At the DFT-PBEsol level, S substituting for C in VNbC2 in P-6m2 (1 in 18) shows a substitution energy of -1.95 eV.